First-principles data

Within HSE06 (partly with r²SCAN force constants) + T-matrix and Boltzmann transport, arsenic at the silicon position in beta-Si$_{3}$N$_{4}$ (P6$_{3}$/m) (charge +1, no free-carrier scattering, 1e20 defects/cm³, averaged over directions) (remark: the same calculation in r2SCAN missed its lab check on dopants that give free carriers; the defect's scattering is probably a little low; this method makes the pure crystal's conductivity far too high) is found to have a lattice thermal conductivity at 200 K of 171 W/(m K), a lattice thermal conductivity at 400 K of 88.1 W/(m K) and a lattice thermal conductivity at 600 K of 60.2 W/(m K). Within RPBE//r²SCAN+rVV10, a rearranged, initially bare monoclinic HfO$_{2}$(001) surface at an adsorbed HCl coverage of 5.7 nm⁻² (1.05 nm² cell) (remark: a rebuilt layer, which a real surface needn't reach) is found to have a shift of the vacuum level from the unmodified surface (against the potential deep in the slab) of 0.13 eV. Within optB88-vdW//PBE0-D3(BJ), the gas-phase reaction Ta2Br10 → 2 TaBr5 (remark: not checked against measurements) is found to have a dissociation enthalpy at 298 K of 50.0 kJ/mol. Within LAK on r²SCAN geometries, an O atom (bonded to 2 Ga and 1 Zn; 3.12 Å from the defect) at interstitial H (charge -1; as H on metal; nearest metals Zn at 1.7 Å, Ga at 1.7 Å, Zn at 3.1 Å, Ga at 3.2 Å and Zn at 3.2 Å) in amorphous Ga-Zn oxide (Ga:Zn = 5:1) (remark: such values missed their lab check; a learned potential made the glass; usually not the lowest form at this charge; includes a lasting rearrangement of the glass) is found to have a quadrupole coupling C_Q of ¹⁷O of 5.36 MHz. Within transition-state theory on optB88-vdW//r²SCAN+rVV10 (no better than guessing on published processes), the initial uptake of HfCl4 after the inhibitor trichloro(propyl)silane (100 Pa; a layer with a one-molecule gap in each cell wherever it stays) on bare Cu(111) as against amorphous SiO$_{2}$ with 4.1 × 10¹⁴ OH/cm² (precursor at 10 Pa) (remark: r2SCAN+rVV10 missed its lab check on sticking probabilities; first steps on ideal surfaces, not a film's selectivity; one patch of a glass that a learned potential made; the limits are for a further step that takes 1 s or no time; the slab has a lower form; this approach missed its lab check on selectivity; uptake on Cu(111) is rough) is found to have a lower limit of log10 of the uptake rate on Cu(111) over that on SiO2 (150 °C) of -8.1, a lower limit of log10 of the uptake rate on Cu(111) over that on SiO2 (250 °C) of -9.6, a lower limit of log10 of the uptake rate on Cu(111) over that on SiO2 (350 °C) of -10.5, a upper limit of log10 of the uptake rate on Cu(111) over that on SiO2 (150 °C) of 0.0, a upper limit of log10 of the uptake rate on Cu(111) over that on SiO2 (250 °C) of 0.0 and a upper limit of log10 of the uptake rate on Cu(111) over that on SiO2 (350 °C) of 0.0. the gas-phase reaction [La(iPr)3]2 → 2 La(iPr)3 was studied in a collision-limit estimate on ωB97M(2)//PBE0-D3(BJ) (remark: not checked against measurements), where its log10 of an upper bound on the high-pressure rate constant in s⁻¹ (200 °C) equals 1.3, its log10 of an upper bound on the high-pressure rate constant in s⁻¹ (300 °C) equals 4.5 and its log10 of an upper bound on the high-pressure rate constant in s⁻¹ (400 °C) equals 6.8. Within rev-vdW-DF2, Ir_2 cluster supported on a WSe$_{2}$ monolayer (lowest form found, unreacted with the surface) (remark: the same calculation in r2SCAN+rVV10 missed its lab check; rests on an intact structure that is metastable against reacting with the surface; its magnetic state differs between methods) is found to have a binding energy per atom against isolated adatoms (positive if bound) of 0.58 eV, an energy to detach one atom as an isolated adatom of 1.17 eV, an energy per atom relative to the bulk metal of 4.29 eV and a binding energy per atom against free atoms (positive if bound) of 3.42 eV. Within PBEsol on HSE06 geometries, the vacancy paired with interstitial fluorine in c-Si (charge 0, spin 1/2, about Cs symmetry, nucleus: Si with 4 Si at 2.35 to 2.36 Å, 3.74 Å from the atom with the most spin, mean of 2 alike) (remark: the isotropic part lacks core polarization) is found to have an isotropic ²⁹Si hyperfine coupling a of -26.3 MHz and an axial ²⁹Si hyperfine coupling b (A∥ = a + 2b) of -3.15 MHz. La on Zr's site in monoclinic ZrO2 (P21/c) (charge 0, spin 1/2, about C1 symmetry, nucleus: Zr with 7 O at 2.06 to 2.26 Å, 6.83 Å from the atom with the most spin) was studied in DD-PBE0 on HSE06 geometries (remark: a lower, rearranged state exists; the isotropic part is numerically unsure by about 3 MHz; the isotropic part lacks core polarization), where its isotropic ⁹¹Zr hyperfine coupling a equals -1.89 MHz. Ir(CH$_{2}$CHCH$_{2}$)$_{3}$(g) + 9 NH$_{3}$(g) → Ir(s) + 9 HCN(g) + (33/2) H$_{2}$(g) was studied in ωB97M(2) with measured sublimation enthalpies (remark: the same calculation in ωB97M-V missed its lab check), where its reaction enthalpy at 298 K equals 15.23 eV. A rhodium monovacancy in RhSi (P2$_{1}$3) was studied in r²SCAN + defect scattering theory (remark: not checked against measurements; only the initial slope, as a whole at.% may add far less), where its residual resistivity in the dilute limit equals 100 μΩ cm per at.%. Within r²SCAN, a Zn atom (bonded to 4 O at 1.91 to 2.11 Å) in amorphous InGaZnO_x (In/Ga/Zn molar ratio 1/1/2) (defect-free, quenched sample 6) (remark: such values missed their lab check; a learned potential made the glass) is found to have a quadrupole coupling C_Q of ⁶⁷Zn of 23.7 MHz and a field-gradient asymmetry η of 0.18. A Ga atom (neighbours O at 1.84, 1.86, 1.87 and 1.89 Å; nearest metal Ga at 3.07 Å; 6.39 Å from the defect) at an O vacancy holding one H (charge 0; as H on metal; the missing O was bonded to 1 In and 2 Zn; nearest metals Zn at 1.9 Å, In at 2.4 Å, Zn at 2.9 Å, Ga at 3.1 Å and Ga at 3.4 Å) in amorphous InGaZnO4 of low density (5.24 g/cm³) was studied in LAK on r²SCAN geometries (remark: not checked against measurements; a learned potential made the glass; the structure isn't a minimum in HSE06; the isotropic part lacks core polarization; this form is never the stable one in HSE06), where its isotropic ⁶⁹Ga hyperfine coupling equals 33.9 MHz, its principal ⁶⁹Ga hyperfine value (smallest in size) equals 32.2 MHz, its principal ⁶⁹Ga hyperfine value (middle in size) equals 32.7 MHz and its principal ⁶⁹Ga hyperfine value (largest in size) equals 36.8 MHz. Within r²SCAN on r²SCAN+rVV10 geometries, the reaction Si-H + H2S → Si-SH + H2 of one molecule with one Si-H bond in hydrogenated amorphous silicon carbonitride (SiCN:H) with 39% H (modelled as Si36N22C28H54) (at one 1.49 Å bond picked as typical, with the attacked Si bonded to H at 1.49, N at 1.73, N at 1.78 and C at 1.95 Å, and the leaving H to 1 Si) (remark: barely checked against measurements; the glass is a bond-switching model; probably about 0.2 eV too low, to judge by coupled cluster on molecules) is found to have a transition-state energy (relative to the free gas and the empty glass) of 2.10 eV and an activation barrier (from the molecule's lowest state beside the bond) of 2.29 eV. a two-atom system of uncharged C and Ru in free space (lowest electronic state found, relative to the separate atoms) was studied in scalar-relativistic CCSD(T) (remark: not checked against measurements), where its interaction energy (0.45 Å apart) equals 737.0 eV, its interaction energy (0.5 Å apart) equals 545.8 eV, its interaction energy (0.6 Å apart) equals 310.6 eV, its interaction energy (0.7 Å apart) equals 176.6 eV, its interaction energy (0.8 Å apart) equals 96.78 eV and its interaction energy (0.9 Å apart) equals 51.11 eV. an isolated pair of neutral Ne and Y atoms (lowest electronic state found, relative to the separate atoms) was studied in scalar-relativistic ωB97M-V (remark: not checked against measurements), where its interaction energy (1.1 Å apart) equals 45.87 eV, its interaction energy (1.2 Å apart) equals 31.14 eV, its interaction energy (1.3 Å apart) equals 21.01 eV, its interaction energy (1.4 Å apart) equals 14.03 eV, its interaction energy (1.5 Å apart) equals 9.296 eV and its interaction energy (1.6 Å apart) equals 6.133 eV. Interstitial hydrogen paired with the oxygen self-interstitial in ZrHfO$_{4}$ (Pc) (polar orthorhombic phase, Hf and Zr in alternate (001) planes, charge -3, C1 symmetry, local vibrational mode: the 3rd highest of 4) was studied in PBEsol at r²SCAN's lattice, where its harmonic wavenumber (96-site cell, one k-point) equals 974 cm-1. Within r²SCAN, fluorine at the nitrogen position paired with a gallium monovacancy in alpha-GaN (charge -1, Cs symmetry) is found to have a mean distance from F to 3 Ga neighbours (for the defect's F, 72-site cell, one k-point) of 2.079 Å and a net spin moment of 0 μB. An ordered monolayer of the thiol C12H23F3S (R-SH → RS* + H*, R = 12,12,12-trifluorododecyl, H* on a surface anion) on bare (001)-oriented monoclinic WO$_{3}$ surface (3.69 molecules per nm², 2 per cell) was studied in rev-vdW-DF2 (remark: this kind of calculation missed its lab check; such tilts were far too large; protons moved, so the layer isn't quite the equation's product), where its mean tilt of the tails from the surface normal equals 47 degrees. beryllium and hafnium co-doped zinc blende AlN, 16.7 at.% Be and 16.7 at.% Hf on the cation sublattice (stress-free, one quasi-random Al32Be8Hf8N48 cell) was studied in r²SCAN+rVV10 (remark: not checked against measurements), where its lattice constant a equals 4.406 Å. Within PBEsol on r²SCAN+rVV10 geometries, substitutional Zr on the Hf site at the 90° head-to-tail (011) domain wall of orthorhombic Pca2_1 Hf$_{0.5}$Zr$_{0.5}$O$_{2}$ (a twin that exchanges b and c, by the operation (a,c,b), cations ordered in planes that alternate along a, charge 0, defect at (0, 0, 0) of the non-polar parent's cell, one defect per 75 Å² of wall, wall moving with oxygen staying in its cation tetrahedron) (remark: not checked against measurements) is found to have a barrier for the wall to step through the defect (easier direction) of 0.063 eV, a barrier for the wall to step through the defect (harder direction) of 0.075 eV, a highest overall climb for the wall to pass the defect (easier direction) of 0.077 eV, a highest overall climb for the wall to pass the defect (harder direction) of 0.079 eV and a barrier for the same area of wall without the defect of 0.068 eV. Within r²SCAN, an O atom (bonded to 3 Ga; 2.84 Å from the defect) at an O vacancy (charge 0; the missing O was bonded to 2 In and 2 Ga; nearest metals Ga at 1.5 Å, In at 1.9 Å, In at 2.3 Å, Ga at 2.5 Å and Ga at 3.4 Å) in amorphous In-Ga oxide (In:Ga = 1:2) (remark: not checked against measurements; a learned potential made the glass; with the core hole its sign may differ) is found to have an initial-state O 1s binding-energy shift (relative to its element's mean in the defect-free film) of -0.34 eV and an initial-state O 1s binding-energy shift (relative to the same atom without the defect) of 0.07 eV. the reaction CH3C(C)C(CH2)O* → CH3C(C)C(CH)O* + H* on Ru(0001) was studied in harmonic transition-state theory on r²SCAN+rVV10//rev-vdW-DF2 (remark: the same calculation in rev-vdW-DF2 missed its lab check on barriers), where its log10 of the forward rate constant in s⁻¹ (200 °C) equals 6.4, its log10 of the forward rate constant in s⁻¹ (300 °C) equals 7.6, its log10 of the forward rate constant in s⁻¹ (400 °C) equals 8.5 and its log10 of the backward rate constant in s⁻¹ (300 °C, per site at unit coverages) equals 6.2. the gas-phase dissociative ionization e⁻ + Zr(MeCp)2Me → Zr(MeCp)Me⁺ + MeCp + 2 e⁻ was studied in ωB97M-V//ωB97X-D3(BJ) (remark: not checked against measurements), where its thermochemical threshold energy at 0 K equals 10.36 eV. Within CCSD(T)//ωB97X-D3(BJ), the gas-phase dissociation GaH(NMe2) → Ga(NMe2) + H (remark: not checked against measurements) is found to have a bond dissociation energy at 0 K of 1.31 eV. Cleavage on the (100) plane of Cu (Fm-3m) (cut between atomic planes 1.79 Å apart) was studied in r²SCAN (remark: not checked against measurements), where its relaxed work of separation (both faces together, in the 1×1 cell) equals 3.49 J/m², its rigid work of separation (both faces together, unrelaxed) equals 3.52 J/m², its peak traction (in rigid separation) equals 23.6 GPa, its opening at the peak traction equals 0.6 Å and its rigid work of separation per broken bond equals 0.35 eV. Within CCSD(T)//ωB97X-D3(BJ), the EI fragmentation BaF + e⁻ → F⁺ + Ba + 2e⁻ in the gas phase (remark: not checked against measurements) is found to have a thermochemical threshold energy at 0 K of 23.20 eV. Within r²SCAN-D4//ωB97X-D3(BJ), the gas-phase ion-pair formation e⁻ + RhCp(CO)(N2) → Rh(CO)(N2)⁺ + Cp⁻ + e⁻ (remark: not checked against measurements) is found to have a thermochemical threshold energy at 0 K of 9.52 eV. Within ωB97X-D3(BJ), gaseous Ti(OH)4⁺ (doublet, cation of: tetrahydroxotitanium) is found to have a shortest Ti-O distance (center to ligand) of 1.736 Å, a longest Ti-O distance (center to ligand) of 2.104 Å, a smallest O-Ti-O angle of 95 degrees and a largest O-Ti-O angle of 116 degrees. Within ωB97M(2) with measured sublimation enthalpies and rev-vdW-DF2's formation energy of the solid, the overall reaction PtF$_{6}$(g) + (5/6) Si$_{3}$H$_{8}$(g) = PtSi(s) + (3/2) SiF$_{4}$(g) + (10/3) H$_{2}$(g) (remark: the same calculation in ωB97M-V missed its lab check) is found to have a reaction enthalpy at 298 K of -20.55 eV. Within GGA-PBEsol, CaNiN (P42/mmc) (remark: not checked against measurements) is found to have a ballistic conductance per area (across the (001) plane) of 0.0732 ×10¹⁵ S/m², a ballistic conductance per area (across the (100) plane) of 0.606 ×10¹⁵ S/m², a ballistic conductance per area (across the (110) plane) of 0.733 ×10¹⁵ S/m², a ballistic conductance per area (across the (101) plane) of 0.544 ×10¹⁵ S/m², a ballistic conductance per area (across the (111) plane) of 0.692 ×10¹⁵ S/m² and a ballistic conductance per area (mean over all planes) of 0.538 ×10¹⁵ S/m². the gas-phase abstraction SiHCl3 + SiCl3 → SiHCl2 + SiCl4 was studied in r²SCAN-D4//ωB97X-D3(BJ), where its reaction enthalpy at 298 K equals 6.6 kJ/mol.